Relaxed structures from a DFT study of interstitial H in amorphous In2O3 (in cells of 150 atoms)

They can include metastable forms and reference structures, such as a clean host or a free molecule. Learned potentials proposed many of the starting structures, and made any amorphous part.

A periodic cell (1 H, 60 In and 90 O atoms, charge +1), relaxed in r2SCAN:
151
Lattice="12.582 0 0 0 12.582 0 0 0 12.582" pbc="T T T"
O 10.663 1.073 0.081
In 6.162 5.785 0.254
In 3.534 8.084 0.326
O 3.057 12.364 0.349
O 7.712 8.363 0.398
In 4.991 11.45 0.393
O 10.739 3.67 0.516
O 0.383 9.869 0.475
In 11.501 11.769 0.477
In 8.607 3.819 0.645
In 9.53 6.873 0.729
O 11.776 6.519 0.833
O 6.285 3.718 0.853
O 4.111 5.981 0.935
O 8.934 11.523 0.936
O 1.249 4.503 1.057
O 4.888 9.457 1.494
O 8.237 1.958 1.624
O 1.238 1.713 1.69
In 5.735 1.916 1.817
In 11.696 2.331 1.764
O 9.925 8.854 1.867
In 1.105 6.533 2.005
O 9.015 5.361 2.065
O 2.336 8.302 2.112
O 6.429 6.431 2.22
In 6.699 8.519 2.285
O 4.928 12.422 2.316
O 11.431 11.33 2.483
In 2.759 0.362 2.58
In 0.47 9.772 2.632
O 3.811 2.337 2.818
O 2.149 10.976 2.831
In 9.226 10.984 2.921
In 1.911 3.484 2.977
In 4.455 6.01 3.051
O 10.755 1.365 3.342
O 12.406 3.611 3.319
O 2.463 5.526 3.305
O 12.459 7.847 3.328
In 3.609 9.532 3.33
O 7.125 10.309 3.301
In 8.685 1.854 3.6
O 6.453 1.695 3.8
In 7.95 5.613 3.843
O 4.939 7.964 3.842
In 10.326 8.097 3.786
O 8.07 7.791 3.945
In 6.053 12.074 4.049
O 8.385 12.506 4.246
In 11.992 12.568 4.239
O 5.625 4.84 4.33
O 1.472 0.465 4.53
O 8.932 3.65 4.543
O 10.102 6.128 4.595
O 12.572 10.542 4.667
In 4.946 2.84 4.755
In 11.252 4.397 4.801
H 5.201 7.934 4.823
O 9.591 10.042 4.776
O 4.137 11.051 4.781
O 2.675 3.269 5.031
O 2.298 8.828 5.136
In 7.534 9.358 5.278
O 0.37 5.526 5.449
In 0.546 7.579 5.4
In 1.909 10.955 5.552
O 11.188 8.235 5.862
O 6.681 11.228 5.948
O 4.606 1.13 5.965
O 7.821 5.679 6.087
O 10.777 12.5 6.108
In 2.374 1.548 6.192
O 5.584 7.883 6.275
In 11.11 10.3 6.337
In 8.541 12.369 6.347
In 1.986 4.673 6.426
In 5.671 5.534 6.401
O 3.594 5.935 6.511
In 9.574 6.906 6.5
O 6.164 3.403 6.592
In 8.361 3.652 6.622
O 10.733 3.668 6.748
In 4.696 11.549 6.826
In 3.366 7.973 6.856
O 8.376 8.54 7.023
O 2.656 12.283 7.08
O 0.428 10.872 7.217
O 8.803 1.657 7.337
In 11.129 1.582 7.503
O 0.656 1.728 7.521
O 1.192 7.675 7.469
O 3.612 9.894 7.549
O 3.256 2.981 7.737
In 5.156 1.988 7.904
In 6.673 8.032 8.072
O 8.579 11.365 8.101
O 0.805 4.619 8.206
O 10.349 6.545 8.348
O 5.973 6.02 8.452
O 10.906 9.635 8.497
O 5.518 12.492 8.483
In 0.46 9.357 8.592
In 1.206 12.448 8.637
O 8.693 4.198 8.709
In 11.078 4.612 8.715
O 3.26 7.593 9.131
O 11.645 0.134 9.187
In 1.827 3.084 9.298
O 5.83 9.52 9.269
O 10.71 2.615 9.428
In 1.23 6.398 9.369
In 8.489 2.168 9.495
O 6.348 2.422 9.496
In 9.787 8.155 9.581
In 3.693 9.631 9.605
In 10.077 11.328 9.593
In 6.986 11.473 9.582
O 7.799 7.401 9.801
O 1.752 10.695 9.759
In 4.465 6.113 9.891
O 2.229 1.157 9.982
In 7.56 5.33 9.961
O 2.687 4.994 10.236
O 0.429 8.128 10.168
O 8.582 0.203 10.408
O 12.03 5.541 10.367
O 8.542 9.847 10.381
In 11.719 1.477 10.886
O 5.735 4.811 10.939
O 0.623 2.965 11.243
In 6.69 8.809 11.158
O 10.884 10.717 11.43
In 5.788 2.719 11.483
O 8.122 2.694 11.504
O 5.17 7.407 11.54
O 10.303 7.97 11.634
O 6.348 10.862 11.566
O 3.521 9.835 11.682
O 0.49 0.065 11.926
In 1.77 10.978 11.874
O 8.211 5.611 12.026
In 2.101 1.542 12.14
O 3.702 2.902 12.12
In 12.412 8.047 12.089
In 12.228 4.729 12.22
In 2.845 4.811 12.35
O 1.772 6.924 12.38
In 9.273 9.761 12.418
In 8.366 0.72 12.483
O 6.103 0.87 12.579

A periodic cell (60 In and 90 O atoms), relaxed in r2SCAN:
150
Lattice="12.582 0 0 0 12.582 0 0 0 12.582" pbc="T T T"
O 6.126 0.871 0.014
O 10.679 1.094 0.094
In 6.157 5.773 0.241
In 3.511 8.075 0.233
O 7.724 8.385 0.446
In 4.988 11.443 0.383
O 3.057 12.377 0.353
O 10.768 3.682 0.511
O 0.386 9.887 0.458
In 11.501 11.787 0.485
In 8.634 3.833 0.649
In 9.52 6.905 0.801
O 6.298 3.704 0.851
O 4.096 6.03 0.919
O 11.902 6.545 0.872
O 1.35 4.596 1.039
O 8.949 11.534 0.966
O 4.828 9.479 1.393
O 8.302 1.977 1.633
O 1.243 1.74 1.711
In 5.711 1.922 1.821
In 11.702 2.357 1.787
O 9.971 8.877 1.909
O 2.227 8.216 1.972
O 9.097 5.347 2.091
O 6.481 6.362 2.195
In 1.029 6.461 2.214
In 6.588 8.49 2.278
O 4.918 12.427 2.31
O 11.434 11.367 2.488
In 2.756 0.325 2.597
In 0.428 9.756 2.623
O 3.811 2.324 2.84
O 2.148 10.915 2.785
In 9.171 10.916 2.942
In 1.954 3.486 2.979
In 4.485 6.102 3.078
O 12.43 3.795 3.217
In 3.584 9.452 3.294
O 7.073 10.279 3.299
O 2.513 5.514 3.372
O 12.434 7.856 3.41
O 10.82 1.484 3.451
In 8.693 1.849 3.617
O 4.984 8.02 3.729
O 6.454 1.699 3.792
In 7.959 5.605 3.836
O 8.064 7.766 3.911
In 10.286 8.124 3.858
In 6.039 12.058 4.035
O 8.379 12.498 4.232
In 11.979 12.552 4.246
O 5.631 4.859 4.34
O 1.476 0.452 4.507
O 8.921 3.654 4.546
O 10.114 6.134 4.631
O 12.574 10.532 4.66
In 4.963 2.865 4.769
In 11.265 4.401 4.797
O 9.575 10.026 4.783
O 4.083 11.062 4.761
O 2.662 3.277 5.049
O 2.298 8.804 5.107
In 7.208 9.171 5.256
O 0.394 5.524 5.466
In 0.541 7.584 5.474
In 1.917 10.942 5.535
O 11.196 8.23 5.927
O 6.64 11.195 5.923
O 4.609 1.142 5.961
O 7.843 5.675 6.091
O 10.758 12.482 6.104
In 2.368 1.549 6.185
In 11.078 10.296 6.33
In 8.517 12.293 6.328
In 5.717 5.601 6.396
O 5.658 7.937 6.377
In 2.018 4.698 6.465
In 9.564 6.923 6.533
O 6.162 3.424 6.607
In 8.363 3.643 6.629
O 3.641 5.944 6.559
O 10.755 3.651 6.734
In 3.447 7.997 6.79
In 4.683 11.568 6.804
O 8.373 8.576 6.933
O 2.645 12.289 7.075
O 0.428 10.876 7.192
O 8.801 1.629 7.317
In 11.11 1.564 7.493
O 0.642 1.723 7.509
O 1.255 7.691 7.494
O 3.61 9.907 7.535
O 3.252 2.967 7.732
In 5.159 1.993 7.903
In 6.791 8.06 8.143
O 8.524 11.388 8.131
O 0.838 4.664 8.25
O 10.353 6.5 8.36
O 6.053 6.037 8.471
O 10.876 9.678 8.458
O 5.474 12.486 8.493
In 0.45 9.347 8.558
In 1.185 12.433 8.623
O 8.692 4.172 8.709
In 11.161 4.603 8.696
O 11.634 0.129 9.191
O 3.258 7.599 9.153
In 1.834 3.079 9.295
O 5.858 9.527 9.301
O 10.734 2.618 9.42
In 8.503 2.161 9.491
O 6.357 2.368 9.505
In 1.28 6.45 9.547
In 3.714 9.634 9.578
In 10.053 11.319 9.597
In 6.96 11.502 9.603
In 10.011 8.11 9.672
O 7.937 7.408 9.827
O 1.709 10.645 9.754
In 4.509 6.12 9.853
O 2.204 1.14 9.98
In 7.621 5.348 9.977
O 12.531 8.067 10.036
O 2.782 4.917 10.185
O 8.588 0.212 10.428
O 12.051 5.489 10.402
O 8.591 9.829 10.412
In 11.734 1.485 10.886
O 5.767 4.803 10.928
In 6.753 8.815 11.173
O 0.652 2.965 11.271
O 10.892 10.742 11.436
In 5.822 2.716 11.485
O 8.144 2.704 11.505
O 5.223 7.408 11.511
O 3.525 9.874 11.637
O 6.383 10.876 11.581
O 10.334 7.97 11.757
O 0.497 0.081 11.94
O 1.857 6.988 11.855
In 1.774 11.001 11.864
In 2.113 1.553 12.149
O 8.228 5.622 12.056
In 12.489 8.051 12.091
O 3.738 2.885 12.15
In 12.277 4.739 12.263
In 2.911 4.82 12.295
In 9.296 9.775 12.445
In 8.38 0.728 12.501

A periodic cell (60 In and 90 O atoms), relaxed in HSE06:
150
Lattice="12.582 0 0 0 12.582 0 0 0 12.582" pbc="T T T"
O 6.136 0.882 0.04
O 10.69 1.098 0.067
In 6.164 5.758 0.247
In 3.521 8.069 0.229
O 3.053 12.365 0.334
O 7.718 8.406 0.44
O 0.398 9.873 0.443
In 4.983 11.453 0.389
In 11.503 11.803 0.479
O 10.79 3.69 0.551
In 8.656 3.838 0.644
O 6.291 3.693 0.848
In 9.505 6.921 0.791
O 4.108 6.018 0.912
O 11.923 6.549 0.862
O 1.341 4.593 1.046
O 8.937 11.534 0.978
O 4.834 9.489 1.383
O 8.338 1.999 1.63
O 1.246 1.742 1.708
In 5.683 1.927 1.823
In 11.711 2.354 1.805
O 9.957 8.847 1.901
O 2.253 8.224 1.966
O 9.082 5.368 2.074
O 6.48 6.366 2.194
In 1.058 6.491 2.18
In 6.585 8.489 2.271
O 4.9 12.425 2.311
O 11.452 11.351 2.465
In 2.741 0.327 2.593
In 0.431 9.769 2.609
O 2.15 10.916 2.793
O 3.795 2.322 2.851
In 9.162 10.927 2.948
In 1.949 3.491 2.999
In 4.491 6.103 3.075
O 12.435 3.724 3.288
O 2.518 5.515 3.333
In 3.587 9.459 3.285
O 7.076 10.268 3.305
O 10.801 1.424 3.406
O 12.451 7.874 3.402
In 8.689 1.848 3.61
O 4.977 8.023 3.703
O 6.438 1.686 3.774
In 7.992 5.611 3.841
O 8.069 7.763 3.919
In 10.294 8.13 3.853
In 6.035 12.045 4.024
O 8.372 12.505 4.245
In 11.974 12.545 4.241
O 5.597 4.854 4.353
O 1.467 0.454 4.499
O 8.893 3.641 4.554
O 10.129 6.139 4.643
O 12.579 10.547 4.653
In 4.968 2.86 4.773
In 11.31 4.437 4.838
O 9.616 10.025 4.751
O 4.09 11.061 4.758
O 2.651 3.282 5.069
O 2.302 8.819 5.111
In 7.183 9.154 5.25
O 0.428 5.553 5.478
In 0.547 7.609 5.473
In 1.911 10.949 5.516
O 11.199 8.235 5.927
O 6.639 11.192 5.909
O 4.594 1.161 5.97
O 7.846 5.673 6.086
O 10.749 12.474 6.106
In 2.361 1.547 6.185
In 11.09 10.298 6.323
In 8.509 12.296 6.338
In 5.719 5.601 6.397
O 5.656 7.933 6.37
In 2.035 4.708 6.478
In 9.559 6.935 6.536
O 6.162 3.426 6.614
In 8.36 3.647 6.632
O 3.646 5.957 6.562
O 10.766 3.669 6.742
In 3.441 8.004 6.788
In 4.678 11.568 6.794
O 8.35 8.568 6.917
O 2.634 12.274 7.051
O 0.421 10.857 7.191
O 8.811 1.636 7.317
In 11.102 1.564 7.496
O 0.623 1.688 7.474
O 1.266 7.716 7.484
O 3.651 9.895 7.547
O 3.251 2.946 7.751
In 5.161 1.996 7.904
In 6.777 8.065 8.137
O 8.515 11.404 8.143
O 0.868 4.662 8.26
O 10.333 6.494 8.365
O 6.04 6.052 8.472
O 10.868 9.671 8.477
O 5.487 12.488 8.46
In 0.442 9.342 8.562
In 1.172 12.429 8.601
O 8.66 4.162 8.716
In 11.176 4.609 8.7
O 11.618 0.129 9.194
O 3.256 7.582 9.17
In 1.857 3.093 9.316
O 5.857 9.514 9.306
O 10.739 2.626 9.412
In 8.495 2.164 9.5
O 6.346 2.334 9.523
In 1.301 6.444 9.573
In 3.711 9.613 9.578
In 10.038 11.32 9.607
In 6.946 11.514 9.601
In 9.985 8.113 9.672
O 1.705 10.652 9.737
O 7.93 7.415 9.814
In 4.52 6.124 9.874
O 2.153 1.144 9.969
In 7.62 5.365 9.974
O 12.577 8.058 10.043
O 2.798 4.92 10.212
O 8.57 0.217 10.436
O 12.076 5.469 10.402
O 8.582 9.833 10.434
In 11.748 1.484 10.871
O 5.785 4.804 10.926
In 6.747 8.831 11.174
O 0.651 2.958 11.279
In 5.832 2.716 11.493
O 8.154 2.706 11.512
O 5.24 7.405 11.52
O 10.869 10.759 11.451
O 3.491 9.843 11.621
O 6.328 10.885 11.552
O 10.337 7.971 11.746
In 1.768 10.993 11.844
O 0.5 0.071 11.941
O 1.863 6.974 11.887
In 2.107 1.543 12.144
O 3.729 2.874 12.135
O 8.227 5.622 12.054
In 12.492 8.045 12.085
In 12.281 4.736 12.268
In 2.912 4.805 12.318
In 8.393 0.742 12.511
In 9.3 9.778 12.454

A periodic cell (1 H, 60 In and 90 O atoms, charge +1), relaxed in r2SCAN:
151
Lattice="12.582 0 0 0 12.582 0 0 0 12.582" pbc="T T T"
O 6.128 0.869 0.008
O 10.691 1.114 0.088
In 6.164 5.787 0.229
In 3.513 8.054 0.241
O 7.736 8.388 0.423
In 4.991 11.428 0.388
O 3.063 12.373 0.356
O 10.747 3.71 0.536
O 0.381 9.878 0.471
In 11.497 11.799 0.471
In 8.619 3.843 0.648
In 9.529 6.904 0.775
O 6.296 3.724 0.857
O 4.09 5.996 0.894
O 11.881 6.552 0.873
O 8.964 11.548 0.937
O 1.333 4.596 1.043
O 4.842 9.428 1.484
O 8.301 1.982 1.626
O 1.24 1.739 1.712
In 5.71 1.922 1.805
In 11.693 2.36 1.779
O 9.964 8.901 1.913
O 2.274 8.191 2
O 9.032 5.383 2.084
O 6.417 6.43 2.194
In 1.027 6.461 2.202
In 6.664 8.522 2.271
O 4.911 12.416 2.306
O 11.427 11.396 2.486
In 2.751 0.331 2.586
In 0.395 9.777 2.628
O 3.816 2.33 2.834
O 2.121 10.926 2.767
In 9.217 10.966 2.916
In 1.937 3.472 2.98
In 4.467 5.995 3.018
O 12.421 3.798 3.212
In 3.544 9.472 3.292
O 7.107 10.314 3.281
O 2.5 5.5 3.373
O 12.443 7.864 3.397
O 10.821 1.496 3.454
In 8.694 1.863 3.607
O 6.457 1.692 3.777
O 4.912 7.95 3.833
In 10.302 8.104 3.83
In 7.945 5.615 3.855
O 8.047 7.789 3.916
In 6.033 12.075 4.035
O 8.407 12.51 4.235
O 5.638 4.846 4.327
In 11.99 12.58 4.255
O 1.49 0.446 4.512
O 8.917 3.664 4.546
O 10.098 6.133 4.619
O 12.56 10.548 4.665
In 4.961 2.841 4.76
In 11.254 4.394 4.789
H 5.174 7.932 4.815
O 9.575 10.041 4.776
O 4.1 11.025 4.755
O 2.661 3.267 5.045
O 2.293 8.806 5.122
In 7.497 9.35 5.254
O 0.375 5.531 5.455
In 0.529 7.589 5.47
In 1.912 10.938 5.548
O 4.624 1.112 5.945
O 11.176 8.242 5.899
O 6.668 11.237 5.922
O 7.821 5.685 6.099
O 10.773 12.495 6.113
In 2.384 1.539 6.188
O 5.595 7.903 6.272
In 11.091 10.31 6.343
In 8.532 12.369 6.339
In 5.682 5.545 6.407
In 1.989 4.684 6.45
In 9.573 6.903 6.532
O 6.16 3.404 6.596
In 8.366 3.656 6.629
O 3.612 5.929 6.565
O 10.756 3.66 6.732
In 4.692 11.538 6.805
In 3.371 7.97 6.871
O 8.387 8.561 6.968
O 2.66 12.277 7.077
O 0.44 10.872 7.204
O 8.812 1.659 7.328
In 11.132 1.579 7.5
O 0.661 1.725 7.511
O 1.225 7.688 7.5
O 3.616 9.892 7.555
O 3.267 2.949 7.726
In 5.163 1.966 7.901
In 6.736 8.051 8.069
O 8.544 11.392 8.108
O 0.833 4.657 8.247
O 10.367 6.508 8.356
O 6.016 6.057 8.452
O 10.883 9.683 8.455
O 5.485 12.465 8.487
In 0.453 9.356 8.582
In 1.203 12.431 8.631
O 8.692 4.186 8.706
In 11.157 4.606 8.699
O 11.651 0.135 9.189
O 3.241 7.608 9.176
In 1.841 3.075 9.283
O 5.859 9.513 9.269
O 10.735 2.622 9.421
In 8.506 2.174 9.495
O 6.36 2.365 9.497
In 1.261 6.438 9.555
In 9.985 8.122 9.648
In 3.727 9.647 9.607
In 10.065 11.333 9.587
In 6.978 11.492 9.595
O 7.914 7.419 9.776
O 1.728 10.644 9.775
In 4.495 6.12 9.865
O 2.214 1.141 9.98
In 7.616 5.364 9.963
O 12.538 8.063 10.04
O 2.773 4.917 10.18
O 8.591 0.215 10.419
O 12.042 5.487 10.406
O 8.587 9.844 10.394
In 11.749 1.49 10.88
O 5.772 4.809 10.915
In 6.764 8.797 11.137
O 0.662 2.97 11.275
O 10.903 10.742 11.423
In 5.821 2.72 11.475
O 8.136 2.713 11.504
O 5.221 7.413 11.514
O 6.361 10.849 11.571
O 10.325 7.979 11.735
O 3.542 9.871 11.68
O 0.504 0.078 11.939
O 1.845 6.982 11.881
In 1.777 10.992 11.888
O 8.223 5.635 12.041
In 2.12 1.546 12.142
In 12.477 8.052 12.088
O 3.744 2.878 12.152
In 12.263 4.737 12.265
In 2.885 4.795 12.284
In 9.297 9.784 12.423
In 8.381 0.742 12.489

A periodic cell (1 H, 60 In and 90 O atoms, charge +1), relaxed in HSE06:
151
Lattice="12.582 0 0 0 12.582 0 0 0 12.582" pbc="T T T"
O 6.123 0.887 0.02
O 10.689 1.085 0.06
In 6.175 5.779 0.26
In 3.553 8.087 0.327
O 3.065 12.359 0.337
O 7.717 8.395 0.393
In 5 11.466 0.398
O 10.76 3.687 0.547
O 0.402 9.865 0.465
In 11.51 11.787 0.469
In 8.629 3.832 0.638
In 9.545 6.886 0.726
O 6.289 3.714 0.849
O 11.797 6.522 0.816
O 4.126 5.976 0.928
O 8.944 11.534 0.938
O 1.256 4.511 1.048
O 4.9 9.467 1.498
O 8.28 1.984 1.622
O 1.247 1.722 1.693
In 5.722 1.928 1.819
In 11.71 2.341 1.776
O 9.94 8.825 1.853
In 1.13 6.55 1.986
O 9 5.383 2.052
O 2.367 8.304 2.115
O 6.427 6.448 2.219
In 6.711 8.53 2.276
O 4.923 12.427 2.315
O 11.448 11.332 2.464
In 2.757 0.364 2.578
In 0.482 9.787 2.621
O 3.806 2.334 2.828
O 2.16 10.977 2.841
In 9.242 11.025 2.917
In 1.912 3.49 2.988
In 4.465 6.021 3.048
O 10.763 1.344 3.32
O 2.477 5.522 3.269
O 12.48 7.872 3.325
In 3.62 9.534 3.331
O 7.15 10.324 3.284
O 12.413 3.589 3.355
In 8.695 1.866 3.594
O 6.451 1.69 3.783
In 7.984 5.633 3.848
In 10.346 8.108 3.774
O 8.087 7.807 3.934
O 4.941 7.969 3.851
In 6.057 12.074 4.036
In 12.001 12.578 4.238
O 5.588 4.838 4.342
O 8.403 12.528 4.258
O 1.475 0.466 4.525
O 8.931 3.648 4.55
O 10.118 6.143 4.603
O 9.625 10.054 4.743
O 12.578 10.567 4.66
In 4.952 2.838 4.757
In 11.278 4.423 4.822
H 5.198 7.93 4.828
O 4.156 11.047 4.776
O 2.661 3.266 5.046
O 2.295 8.838 5.155
In 7.588 9.398 5.242
O 0.388 5.551 5.449
In 0.547 7.599 5.408
In 1.908 10.956 5.541
O 11.188 8.251 5.856
O 6.698 11.237 5.923
O 4.605 1.143 5.964
O 7.825 5.68 6.072
O 10.78 12.499 6.112
In 2.38 1.541 6.195
O 5.543 7.834 6.294
In 11.131 10.312 6.329
In 1.985 4.676 6.423
In 5.662 5.538 6.407
In 8.544 12.39 6.359
In 9.568 6.925 6.498
O 6.169 3.41 6.598
In 8.361 3.663 6.624
O 3.582 5.923 6.551
O 10.747 3.681 6.752
In 4.699 11.541 6.814
In 3.362 7.966 6.868
O 8.345 8.539 6.981
O 2.655 12.265 7.059
O 0.434 10.846 7.219
O 8.813 1.673 7.335
In 11.134 1.585 7.508
O 0.65 1.693 7.495
O 1.192 7.681 7.477
O 3.654 9.881 7.561
O 3.266 2.935 7.758
In 5.17 1.985 7.901
In 6.661 8.04 8.055
O 8.576 11.389 8.111
O 0.839 4.607 8.208
O 10.327 6.543 8.344
O 5.541 12.487 8.447
O 5.976 6.028 8.46
O 10.899 9.637 8.505
In 0.451 9.347 8.605
In 1.205 12.437 8.619
O 8.679 4.197 8.72
In 11.066 4.613 8.717
O 3.262 7.585 9.143
O 11.642 0.13 9.19
In 1.852 3.088 9.309
O 5.84 9.509 9.272
O 10.715 2.612 9.42
In 1.24 6.387 9.366
In 8.488 2.173 9.502
O 6.346 2.385 9.512
In 9.794 8.158 9.593
In 3.699 9.615 9.606
In 10.069 11.332 9.601
In 6.982 11.482 9.583
O 7.81 7.417 9.777
O 1.749 10.687 9.751
In 4.479 6.121 9.903
O 2.184 1.154 9.978
In 7.566 5.357 9.958
O 0.41 8.098 10.161
O 2.701 5.004 10.255
O 8.573 0.212 10.416
O 12.045 5.503 10.354
O 8.546 9.854 10.398
In 11.745 1.473 10.87
O 5.756 4.817 10.938
O 0.63 2.957 11.249
In 6.7 8.82 11.152
O 10.873 10.737 11.44
In 5.806 2.726 11.488
O 8.139 2.701 11.509
O 5.193 7.41 11.547
O 6.305 10.868 11.542
O 10.317 7.978 11.634
O 3.501 9.813 11.671
O 0.505 0.059 11.934
In 1.778 10.978 11.862
O 8.216 5.623 12.026
In 2.106 1.537 12.135
O 3.704 2.897 12.102
In 12.43 8.05 12.089
In 12.238 4.724 12.218
In 2.86 4.802 12.362
O 1.789 6.941 12.399
In 9.285 9.767 12.425
In 8.389 0.742 12.489

A periodic cell (1 H, 60 In and 90 O atoms, charge +1), relaxed in r2SCAN:
151
Lattice="12.582 0 0 0 12.582 0 0 0 12.582" pbc="T T T"
O 10.642 1.084 0.045
In 6.156 5.765 0.247
In 3.498 8.074 0.235
O 7.729 8.36 0.441
In 4.967 11.428 0.399
O 3.043 12.378 0.367
O 10.775 3.678 0.483
O 0.404 9.894 0.475
In 11.492 11.805 0.491
In 8.639 3.82 0.629
O 6.304 3.696 0.837
In 9.531 6.883 0.812
O 4.095 6.034 0.926
O 11.898 6.553 0.877
O 8.959 11.53 0.944
O 1.348 4.608 1.04
O 4.819 9.463 1.404
O 8.3 1.971 1.607
O 1.232 1.754 1.715
In 5.706 1.918 1.803
In 11.711 2.394 1.789
O 9.949 8.879 1.915
O 2.233 8.211 1.991
O 9.09 5.327 2.094
O 6.482 6.372 2.199
In 1.017 6.46 2.233
In 6.596 8.496 2.261
O 4.914 12.436 2.305
O 11.44 11.374 2.488
In 2.752 0.339 2.596
In 0.446 9.764 2.629
O 3.808 2.331 2.836
O 2.167 10.921 2.825
In 9.171 10.912 2.929
In 1.957 3.498 2.989
In 4.487 6.123 3.09
O 12.431 3.841 3.213
In 3.594 9.444 3.307
O 7.067 10.281 3.293
O 10.825 1.512 3.442
O 2.518 5.525 3.382
O 12.429 7.872 3.421
In 8.692 1.886 3.584
O 6.453 1.713 3.777
In 7.957 5.62 3.842
O 5.025 8.04 3.762
O 8.061 7.782 3.947
In 10.281 8.15 3.866
In 6.041 12.073 4.022
O 8.376 12.521 4.157
In 11.995 12.579 4.218
O 5.632 4.871 4.345
O 1.489 0.473 4.509
O 8.908 3.672 4.553
O 10.101 6.16 4.644
O 0.018 10.563 4.655
In 4.966 2.87 4.757
In 11.257 4.428 4.799
O 9.607 10.074 4.784
O 4.122 11.047 4.777
O 2.67 3.284 5.056
O 2.299 8.808 5.123
In 7.076 9.146 5.232
O 0.388 5.532 5.478
In 0.534 7.589 5.483
In 1.943 10.958 5.523
O 11.188 8.252 5.938
O 6.674 11.22 5.913
O 4.626 1.147 5.965
O 7.835 5.714 6.116
O 10.761 12.503 6.089
In 2.383 1.556 6.194
In 8.545 12.325 6.227
In 11.137 10.326 6.294
In 5.705 5.588 6.403
O 5.64 7.931 6.401
In 2.015 4.703 6.468
In 9.521 6.998 6.529
O 6.181 3.427 6.599
In 8.369 3.654 6.627
O 3.636 5.949 6.574
O 10.742 3.634 6.724
In 3.423 7.999 6.815
In 4.706 11.573 6.812
O 8.319 8.698 6.966
O 2.667 12.29 7.078
O 0.447 10.883 7.197
O 8.785 1.574 7.318
In 11.126 1.566 7.488
O 0.654 1.717 7.519
O 1.241 7.697 7.509
O 3.642 9.909 7.554
O 3.266 2.967 7.74
H 8.534 10.244 7.718
In 5.177 2.001 7.893
O 8.553 11.197 8.011
In 6.757 8.03 8.165
O 0.839 4.663 8.255
O 10.337 6.498 8.326
O 10.853 9.688 8.449
O 6.042 6.023 8.483
O 5.559 12.482 8.478
In 0.437 9.352 8.564
In 1.201 12.432 8.626
O 8.687 4.168 8.699
In 11.163 4.607 8.672
O 11.626 0.123 9.191
O 3.253 7.595 9.158
In 1.843 3.08 9.299
O 5.865 9.529 9.323
O 10.731 2.617 9.399
In 8.501 2.166 9.474
O 6.359 2.378 9.501
In 1.265 6.455 9.562
In 3.706 9.624 9.594
In 10.071 8.064 9.687
In 10.107 11.296 9.655
In 6.922 11.482 9.689
O 7.957 7.41 9.82
O 1.698 10.637 9.761
In 4.493 6.106 9.864
O 2.21 1.136 9.986
In 7.618 5.346 9.976
O 12.476 8.072 10.035
O 2.768 4.917 10.208
O 8.581 0.166 10.323
O 12.023 5.5 10.389
O 8.584 9.862 10.395
In 11.735 1.508 10.88
O 5.766 4.798 10.932
In 6.759 8.783 11.181
O 0.657 2.977 11.266
In 5.817 2.709 11.477
O 8.157 2.663 11.49
O 5.213 7.401 11.51
O 10.922 10.689 11.469
O 3.529 9.889 11.647
O 6.396 10.839 11.643
O 1.835 7.02 11.838
O 10.322 7.96 11.771
O 0.485 0.091 11.937
In 1.767 11.011 11.867
O 8.229 5.607 12.049
In 12.482 8.074 12.103
In 2.106 1.555 12.152
O 3.743 2.871 12.164
In 2.923 4.802 12.314
In 12.285 4.757 12.252
In 9.288 9.758 12.45
In 8.38 0.713 12.476
O 6.129 0.855 12.573
